DFT results

transition-state theory on rev-vdW-DF2//r2SCAN+rVV10 gives the reaction Mo(MeCp)(CO)2(NO) → Mo(MeCp)(CO)2(NO)* (between the inhibitors; Mo(MeCp)(CO)2(NO) = dicarbonyl(methylcyclopentadienyl)(nitrosyl)molybdenum) at a full inhibitor layer of butanethiol (bound by BuSH → C4H9S* + ½ H2; 6.1 per nm²), less one molecule per cell, on clean W(110) surface (supercell area 1.48 nm², p$_{gas}$ = 10 Pa) (remark: not checked against measurements; from a constrained structure, not a true saddle; the reference layer relaxed to a lower form; the top may be a constrained point on the way into the layer; with estimated vibrations) a log10(net TOF / s⁻¹) at 150 °C, without competing reactions of -15.0, a log10(net TOF / s⁻¹) at 250 °C, without competing reactions of -12.5 and a log10(net TOF / s⁻¹) at 350 °C, without competing reactions of -10.8.

transition-state theory on HSE06-D3(BJ)//r2SCAN+rVV10 gives the reaction O-H* + Mo(cht)(CO)3 → O-Mo(CO)3(cht·H)* (Mo(cht)(CO)3 = tricarbonyl(cycloheptatriene)molybdenum) on amorphous HfO$_2$ with 6.7 OH/nm² (supercell area 1.19 nm², p$_{gas}$ = 10 Pa) (remark: r2SCAN+rVV10 missed its lab check on sticking probabilities; a higher saddle may lie on the way; a lower path may exist; one patch of a glass that a learned potential made; the product can fall back, so it assumes a further step that takes 1 s; with estimated vibrations) a log10(net TOF / s⁻¹) at 150 °C, without competing reactions of -9.7, a log10(net TOF / s⁻¹) at 250 °C, without competing reactions of -9.4, a log10(net TOF / s⁻¹) at 350 °C, without competing reactions of -10.5 and a log10(net TOF / s⁻¹) at 450 °C, without competing reactions of -11.2.

transition-state theory on optB88-vdW//r2SCAN+rVV10 gives the reaction WCl4* + H2 → WHCl3* + HCl on TiN(111), with a full layer of O in the places of the next N, and H on one O in three, carrying the product of O-H* + WCl5 → O-WCl4* + HCl (0.93 nm² cell, gas at 10 Pa) (remark: not checked against measurements; a lower path may exist; the precursor's own reaction is doubtful) a log10(net TOF / s⁻¹) at 150 °C, without competing reactions of -11.1, a log10(net TOF / s⁻¹) at 250 °C, without competing reactions of -8.3, a log10(net TOF / s⁻¹) at 350 °C, without competing reactions of -6.4 and a log10(net TOF / s⁻¹) at 450 °C, without competing reactions of -5.1.

transition-state theory on r2SCAN+rVV10 gives the reaction O-H* + LaCp3 → O-La(C5H5)2* + CpH (LaCp3 = tris(cyclopentadienyl)lanthanum) at a full inhibitor layer of (dimethylamino)trimethylsilane (bound by SiMe3(NMe2) + H* → SiC3H9* + C2H7N; 2.8 per nm²), less one molecule per cell, on amorphous SiO$_2$ with 4.1 OH/nm² (supercell area 1.45 nm², p$_{gas}$ = 10 Pa) (remark: not checked against measurements; one patch of a glass that a learned potential made; the slab has a lower form; with estimated vibrations) a log10(net TOF / s⁻¹) at 150 °C, without competing reactions of 1.4, a log10(net TOF / s⁻¹) at 250 °C, without competing reactions of 0.7 and a log10(net TOF / s⁻¹) at 350 °C, without competing reactions of 0.3.

transition-state theory on optB88-vdW//r2SCAN+rVV10 gives the reaction Ru(EtCp)2 → Ru(EtCp)* + EtCp* (Ru(EtCp)2 = bis(ethylcyclopentadienyl)ruthenium) at a full inhibitor layer of (dimethylamino)trimethylsilane (bound by SiMe3(NMe2) → SiC5H14N* + ½ H2; 0.9 per nm²) on bare NiSi(010) slab cut from the Pnma cell with b as its shortest edge (supercell area 1.13 nm², p$_{gas}$ = 10 Pa) (remark: not checked against measurements; from a constrained structure, not a true saddle; the slab has a lower form; with estimated vibrations) a log10(net TOF / s⁻¹) at 150 °C, without competing reactions of -12.0, a log10(net TOF / s⁻¹) at 250 °C, without competing reactions of -8.6 and a log10(net TOF / s⁻¹) at 350 °C, without competing reactions of -7.4.

transition-state theory on rev-vdW-DF2//r2SCAN+rVV10 gives the reaction Ru(EtCp)2 → C14H17Ru* + H* (by C-H scission; Ru(EtCp)2 = bis(ethylcyclopentadienyl)ruthenium) at a full inhibitor layer of isopropanol (bound by iPrOH → C3H7O* + ½ H2; 3.4 per nm²), less one molecule per cell, on bare Cu(111) (1.48 nm² cell, gas at 10 Pa) (remark: not checked against measurements; assumes that the H is carried off; the inhibitors move aside, over an unknown barrier; with estimated vibrations) a log10(net TOF / s⁻¹) at 150 °C, without competing reactions of -6.8, a log10(net TOF / s⁻¹) at 250 °C, without competing reactions of -5.6 and a log10(net TOF / s⁻¹) at 350 °C, without competing reactions of -4.7.

transition-state theory on r2SCAN+rVV10 predicts that the reaction Ru(CO)3(tmm·H)* + H2 → Ru(CO)2(tmm·H)(H2)* + CO on amorphous MoO3 with 4.1 OH per nm² (a model of molybdenum's native oxide), carrying the product of O-H* + Ru(tmm)(CO)3 → O-Ru(CO)3(tmm·H)* (1.46 nm² cell, gas at 10 Pa) (remark: not checked against measurements; one patch of a glass that a learned potential made; the ligand could probably leave far faster unaided; with estimated vibrations) has a log10(net TOF / s⁻¹) at 150 °C, without competing reactions of -11.3, a log10(net TOF / s⁻¹) at 250 °C, without competing reactions of -8.0, a log10(net TOF / s⁻¹) at 350 °C, without competing reactions of -5.8 and a log10(net TOF / s⁻¹) at 450 °C, without competing reactions of -4.1.

transition-state theory on r2SCAN+rVV10 gives the reaction Ge-H* + SiH3Cl → Ge-Cl* + SiH4 on Si$_{0.5}$Ge$_{0.5}$(100)(2×1) at 1 ML H coverage (one H on each dimer atom) (supercell area 1.22 nm², p$_{gas}$ = 10 Pa) (remark: this method missed its lab check on sticking probabilities; one random arrangement of the alloy) a log10(net TOF / s⁻¹) at 150 °C, without competing reactions of -15.0, a log10(net TOF / s⁻¹) at 250 °C, without competing reactions of -11.9, a log10(net TOF / s⁻¹) at 350 °C, without competing reactions of -9.8 and a log10(net TOF / s⁻¹) at 450 °C, without competing reactions of -8.2.

transition-state theory on optB88-vdW//r2SCAN+rVV10 predicts that the reaction O-H* + HfCl4 → O-HfCl3* + HCl at a full inhibitor layer of trimethoxy(propyl)silane (bound by Si(nPr)(OMe)3 + H* → SiC5H13O2* + CH4O; 2.0 per nm²), less one molecule per cell, on amorphous WO$_3$ with 4.1 × 10¹⁴ OH/cm² (model of W native oxide) (supercell area 1.46 nm², p$_{gas}$ = 10 Pa) (remark: not checked against measurements; an unconfirmed saddle; one patch of a glass that a learned potential made; other bonds change too; with estimated vibrations) has a log10(net TOF / s⁻¹) at 150 °C, without competing reactions of -2.3, a log10(net TOF / s⁻¹) at 250 °C, without competing reactions of 0.6 and a log10(net TOF / s⁻¹) at 350 °C, without competing reactions of 1.8.

transition-state theory on optB88-vdW//r2SCAN+rVV10 gives the reaction O-H* + RuO4 → O-RuO3(OH)* on hydroxyl-covered hexagonal La$_2$O$_3$(0001) (OH coverage 10.0 nm⁻²) (supercell area 1.20 nm², p$_{gas}$ = 10 Pa) (remark: r2SCAN+rVV10 missed its lab check on sticking probabilities; an electron probably moves on adsorption; its electronic state is in doubt; the product can fall back, so it assumes a further step that takes 1 s; the slab has a lower form; the surface has many forms, and lower ones may exist; with estimated vibrations) a log10(net TOF / s⁻¹) at 150 °C, without competing reactions of -7.0, a log10(net TOF / s⁻¹) at 250 °C, without competing reactions of -8.2, a log10(net TOF / s⁻¹) at 350 °C, without competing reactions of -9.1 and a log10(net TOF / s⁻¹) at 450 °C, without competing reactions of -9.7.

transition-state theory on optB88-vdW//r2SCAN+rVV10 gives the reaction [C4H9S]* + Ru(tmm)(CO)3 → [C4H9S]Ru(tmm)(CO)2* + CO (Ru(tmm)(CO)3 = tricarbonyl(trimethylenemethane)ruthenium) at a full inhibitor layer of butanethiol (bound by BuSH + NH2* → C4H9S* + NH3; 3.4 per nm²) on silicon (100)-(2×1) surface in which every dimer carries one NH$_2$ group and one hydrogen atom (NH$_2$ always on the same side of the row) (supercell area 1.18 nm², p$_{gas}$ = 10 Pa) (remark: not checked against measurements; a spectator ligand has slipped on or left its metal; an unconfirmed saddle; with estimated vibrations) a log10(net TOF / s⁻¹) at 150 °C, without competing reactions of -16.6, a log10(net TOF / s⁻¹) at 250 °C, without competing reactions of -13.5 and a log10(net TOF / s⁻¹) at 350 °C, without competing reactions of -11.3.

transition-state theory on r2SCAN+rVV10 predicts that the reaction MoCl5 → MoCl4* + Cl* at a full inhibitor layer of butanal (bound by butanal → C4H7O* + ½ H2; 6.1 per nm²), less one molecule per cell, on clean Co(0001) surface (supercell area 1.47 nm², p$_{gas}$ = 10 Pa) (remark: not checked against measurements; a higher saddle may lie on the way; its electronic state is in doubt; no saddle was found; the adsorbed precursor is ionized, so this holds only at about one per cell; the inhibitors move aside, over an unknown barrier; the product can fall back, so it assumes a further step that takes 1 s; the products lie above the transition state; the rate leaves out the wait in a deeper state, so may be far too fast; the reference layer relaxed to a lower form; with estimated vibrations) has a log10(net TOF / s⁻¹) at 250 °C, without competing reactions of -7.3, a log10(net TOF / s⁻¹) at 400 °C, without competing reactions of -8.8 and a log10(net TOF / s⁻¹) at 550 °C, without competing reactions of -9.7.

transition-state theory on r2SCAN+rVV10 predicts that the reaction [C8H17O3P]H* + HfCp(NMe2)3 → [C8H17O3P]Hf(C5H5)(NMe2)2* + HNMe2 (HfCp(NMe2)3 = (cyclopentadienyl)tris(dimethylamido)hafnium) at a full inhibitor layer of octylphosphonic acid (bound by OctPO3H2 + NH2* → PC8H18O3* + NH3; 4.3 per nm²), less one molecule per cell, on amorphous Si$_3$N$_4$ film surface with NH$_2$ and NH site densities of 4.3 and 4.3 nm⁻², respectively (supercell area 1.16 nm², p$_{gas}$ = 10 Pa) (remark: not checked against measurements; its edge-sharing tetrahedra may be unusually reactive; one patch of a glass that a learned potential made; the reference layer relaxed to a lower form; the slab has a lower form; with estimated vibrations) has a log10(net TOF / s⁻¹) at 150 °C, without competing reactions of -17.4, a log10(net TOF / s⁻¹) at 250 °C, without competing reactions of -15.3 and a log10(net TOF / s⁻¹) at 350 °C, without competing reactions of -13.8.

transition-state theory on r2SCAN+rVV10 predicts that the reaction aniline → NHPh* + H* (by N-H scission) on Ge(100)-(2×1):H with one H per dimer atom (supercell area 1.28 nm², p$_{gas}$ = 10 Pa) (remark: this method missed its lab check on sticking probabilities; the product can fall back, so it assumes a further step that takes 1 s) has a log10(net TOF / s⁻¹) at 150 °C, without competing reactions of -13.4, a log10(net TOF / s⁻¹) at 250 °C, without competing reactions of -13.5, a log10(net TOF / s⁻¹) at 350 °C, without competing reactions of -13.5 and a log10(net TOF / s⁻¹) at 450 °C, without competing reactions of -13.5.

transition-state theory on optB88-vdW//r2SCAN+rVV10 predicts that the reaction [C5H6O2]H* + Hf(OtBu)4 → [C5H6O2]Hf(OtBu)3* + tBuOH (Hf(OtBu)4 = tetrakis(tert-butoxo)hafnium) at a full inhibitor layer of acetylacetone (enol) (bound by Hacac → C5H7O2* + ½ H2; 2.5 per nm²) on clean Ru(0001) surface (supercell area 1.57 nm², p$_{gas}$ = 10 Pa) (remark: not checked against measurements; with estimated vibrations) has a log10(net TOF / s⁻¹) at 150 °C, without competing reactions of -0.8, a log10(net TOF / s⁻¹) at 250 °C, without competing reactions of -0.6 and a log10(net TOF / s⁻¹) at 350 °C, without competing reactions of -0.8.

transition-state theory on r2SCAN+rVV10 predicts that the reaction Ru(PhEt)(Et-chd) → Ru(PhEt)* + Et-chd (with further changes of bonds; Ru(PhEt)(Et-chd) = (1-ethyl-1,4-cyclohexadiene)(ethylbenzene)ruthenium) on 4H-SiC(0001) surface with one OH group bonded to each topmost Si (supercell area 0.98 nm², p$_{gas}$ = 10 Pa) (remark: this method missed its lab check on sticking probabilities; a lower path may exist; crowded by its periodic images; from a constrained structure, not a true saddle; on the hexagonally stacked one of this polytype's two terraces; other bonds change too; with estimated vibrations) has a log10(net TOF / s⁻¹) at 150 °C, without competing reactions of -23.8, a log10(net TOF / s⁻¹) at 250 °C, without competing reactions of -19.6, a log10(net TOF / s⁻¹) at 350 °C, without competing reactions of -16.6 and a log10(net TOF / s⁻¹) at 450 °C, without competing reactions of -14.5.

transition-state theory on optB88-vdW//r2SCAN+rVV10 predicts that the reaction C8H18O3P* + H2 → OctPO3H2 + H* at a full inhibitor layer of octylphosphonic acid (bound by OctPO3H2 → PC8H18O3* + ½ H2; 5.9 per nm²) on bare Mo(110) (1.54 nm² cell, gas at 10 Pa) (remark: r2SCAN+rVV10 missed its lab check on layers' densities and losses; other bonds change too; the loss may only thin the layer) has a log10(net TOF / s⁻¹) at 150 °C, without competing reactions of -13.1, a log10(net TOF / s⁻¹) at 250 °C, without competing reactions of -10.1, a log10(net TOF / s⁻¹) at 350 °C, without competing reactions of -8.0 and a log10(net TOF / s⁻¹) at 450 °C, without competing reactions of -6.5.

transition-state theory on rev-vdW-DF2//r2SCAN+rVV10 gives the reaction Ru(tmm)(CO)3 → Ru(tmm)(CO)2* + CO (Ru(tmm)(CO)3 = tricarbonyl(trimethylenemethane)ruthenium) at a full inhibitor layer of pyridine (bound by pyridine → pyridine*; 1.9 per nm²), less one molecule per cell, on disordered RuO$_2$ adlayer on Ru(0001) with surface OH coverage of 3.8 per nm² (model of native RuOx on Ru) (supercell area 1.57 nm², p$_{gas}$ = 10 Pa) (remark: not checked against measurements; from a constrained structure, not a true saddle; its electronic state is in doubt; one patch of a glass that a learned potential made; the products lie above the transition state; with estimated vibrations) a log10(net TOF / s⁻¹) at 150 °C, without competing reactions of -5.1, a log10(net TOF / s⁻¹) at 250 °C, without competing reactions of -4.0 and a log10(net TOF / s⁻¹) at 350 °C, without competing reactions of -3.4.

transition-state theory on HSE06-D3(BJ)//r2SCAN+rVV10 predicts that the reaction O-H* + Ru(C6H6)(chd) → O-Ru(chd)(C6H6·H)* (Ru(C6H6)(chd) = (benzene)(1,3-cyclohexadiene)ruthenium) on monoclinic ZrO$_2$($\bar{1}$11), hydroxylated (4.5 bridging OH per nm²) (supercell area 1.33 nm², p$_{gas}$ = 10 Pa) (remark: r2SCAN+rVV10 missed its lab check on sticking probabilities; a higher saddle may lie on the way; a lower path may exist; the product can fall back, so it assumes a further step that takes 1 s; with estimated vibrations) has a log10(net TOF / s⁻¹) at 150 °C, without competing reactions of -18.1, a log10(net TOF / s⁻¹) at 250 °C, without competing reactions of -17.5, a log10(net TOF / s⁻¹) at 350 °C, without competing reactions of -17.1 and a log10(net TOF / s⁻¹) at 450 °C, without competing reactions of -16.8.

transition-state theory on r2SCAN+rVV10 predicts that the reaction C2H3O2* + H2 → AcOH + H* at a full inhibitor layer of acetic acid (bound by AcOH → C2H3O2* + H*; 3.2 per nm²) on clean (001) surface of C54-type TiSi$_2$ (supercell area 1.57 nm², p$_{gas}$ = 10 Pa) (remark: this method missed its lab check on layers' densities and losses; other bonds change too; the loss may only thin the layer; the saddle covers only part of the step; the slab has a lower form) has a log10(net TOF / s⁻¹) at 150 °C, without competing reactions of -10.7, a log10(net TOF / s⁻¹) at 250 °C, without competing reactions of -6.9, a log10(net TOF / s⁻¹) at 350 °C, without competing reactions of -4.4 and a log10(net TOF / s⁻¹) at 450 °C, without competing reactions of -3.0.

transition-state theory on r2SCAN+rVV10 predicts that the reaction O-H* + MoOCl4 → O-MoOCl3* + HCl on amorphous InGaZnO$_4$ with 6.9 OH/nm² (supercell area 1.16 nm², p$_{gas}$ = 10 Pa) (remark: this method missed its lab check on sticking probabilities; a higher saddle may lie on the way; an unconfirmed saddle; from a constrained structure, not a true saddle; includes a rearrangement of the surface; one patch of a glass that a learned potential made; other bonds change too; the adsorbed molecule has a nearly broken bond; the slab has a lower form; with estimated vibrations) has a log10(net TOF / s⁻¹) at 150 °C, without competing reactions of -5.9, a log10(net TOF / s⁻¹) at 250 °C, without competing reactions of -2.1, a log10(net TOF / s⁻¹) at 350 °C, without competing reactions of 0.4 and a log10(net TOF / s⁻¹) at 450 °C, without competing reactions of 2.2.

transition-state theory on ωB97M-V//r2SCAN+rVV10 predicts that the reaction Ru(acac)2(CO)2 → Ru(acac)(CO)2* + acac* (Ru(acac)2(CO)2 = bis(acetylacetonato)dicarbonylruthenium) on amorphous TiO2 with 4.1 OH per nm² (1.46 nm² cell, gas at 10 Pa) (remark: r2SCAN+rVV10 missed its lab check on sticking probabilities; a lower, reacted state exists; one patch of a glass that a learned potential made; the product can fall back, so it assumes a further step that takes 1 s; the saddle may be that of another motion) has a log10(net TOF / s⁻¹) at 150 °C, without competing reactions of -4.5, a log10(net TOF / s⁻¹) at 250 °C, without competing reactions of -6.9, a log10(net TOF / s⁻¹) at 350 °C, without competing reactions of -8.6 and a log10(net TOF / s⁻¹) at 450 °C, without competing reactions of -9.8.

transition-state theory on optB88-vdW//r2SCAN+rVV10 predicts that the reaction MoCp2H2 → MoH(C5H5)2* + H* (MoCp2H2 = bis(cyclopentadienyl)dihydridomolybdenum) on amorphous Ta2O5 with 4.7 OH per nm² (1.27 nm² cell, gas at 10 Pa) (remark: r2SCAN+rVV10 missed its lab check on sticking probabilities; one patch of a glass that a learned potential made; the product can fall back, so it assumes a further step that takes 1 s; the slab has a lower form; with estimated vibrations) has a log10(net TOF / s⁻¹) at 150 °C, without competing reactions of -11.0, a log10(net TOF / s⁻¹) at 250 °C, without competing reactions of -9.7, a log10(net TOF / s⁻¹) at 350 °C, without competing reactions of -10.3 and a log10(net TOF / s⁻¹) at 450 °C, without competing reactions of -10.8.

transition-state theory on HSE06-D3(BJ)//r2SCAN+rVV10 predicts that the reaction Ru(C6H6)(chd·H)* + H2 → RuH(C6H6)* + chd·H2 on a-Al$_2$O$_3$ (7.2 OH/nm²) bearing O-Ru(C$_6$H$_6$)(chd·H)* formed by O-H* + Ru(C$_6$H$_6$)(chd) → O-Ru(C$_6$H$_6$)(chd·H)* (supercell area 1.11 nm², p$_{gas}$ = 10 Pa) (remark: not checked against measurements; a higher saddle may lie on the way; a lower path may exist; one patch of a glass that a learned potential made; the slab has a lower form) has a log10(net TOF / s⁻¹) at 150 °C, without competing reactions of -7.6, a log10(net TOF / s⁻¹) at 250 °C, without competing reactions of -4.6, a log10(net TOF / s⁻¹) at 350 °C, without competing reactions of -2.8 and a log10(net TOF / s⁻¹) at 450 °C, without competing reactions of -1.7.

transition-state theory on HSE06-D3(BJ)//r2SCAN+rVV10 predicts that the reaction O-H* + MoO2Cl2 → O-MoO2Cl* + HCl at a full inhibitor layer of butylphosphonic acid (bound by BuPO3H2 → PC4H10O3* + H*; 2.8 per nm²), less one molecule per cell, on wz-CoO(0001) with 5.7 bridging OH nm⁻², as a model of the native oxide on cobalt (supercell area 1.40 nm², p$_{gas}$ = 10 Pa) (remark: not checked against measurements; with estimated vibrations) has a log10(net TOF / s⁻¹) at 250 °C, without competing reactions of 4.2, a log10(net TOF / s⁻¹) at 400 °C, without competing reactions of 4.2 and a log10(net TOF / s⁻¹) at 550 °C, without competing reactions of 4.1.

transition-state theory on r2SCAN+rVV10 gives the reaction Ru(tmm)(CO)3 → Ru(tmm)(CO)2* + CO* (Ru(tmm)(CO)3 = tricarbonyl(trimethylenemethane)ruthenium) at a full inhibitor layer of butanethiol (bound by BuSH → C4H9S* + H*; 2.5 per nm²) on TiC(100) (clean surface) (supercell area 1.21 nm², p$_{gas}$ = 10 Pa) (remark: not checked against measurements; an unconfirmed saddle; the product can fall back, so it assumes a further step that takes 1 s; with estimated vibrations) a log10(net TOF / s⁻¹) at 150 °C, without competing reactions of -10.1, a log10(net TOF / s⁻¹) at 250 °C, without competing reactions of -11.1 and a log10(net TOF / s⁻¹) at 350 °C, without competing reactions of -11.7.

transition-state theory on optB88-vdW//r2SCAN+rVV10 predicts that the reaction Ta(NMe2)5 → Ta(NMe2)4* + NMe2* (Ta(NMe2)5 = pentakis(dimethylamido)tantalum) at a full inhibitor layer of bis(dimethylamino)dimethylsilane (bound by SiMe2(NMe2)2 → SiC4H12N* + C2H6N*; 1.3 per nm²) on bare TaN(100), cubic phase, distorted (supercell area 1.54 nm², p$_{gas}$ = 10 Pa) (remark: not checked against measurements; a product has no bond to the surface, and might desorb; from a constrained structure, not a true saddle; its electronic state is in doubt; the ideal slab's distortion is peculiar to this cell; the product can fall back, so it assumes a further step that takes 1 s; with estimated vibrations) has a log10(net TOF / s⁻¹) at 150 °C, without competing reactions of -13.7, a log10(net TOF / s⁻¹) at 250 °C, without competing reactions of -14.4 and a log10(net TOF / s⁻¹) at 350 °C, without competing reactions of -14.9.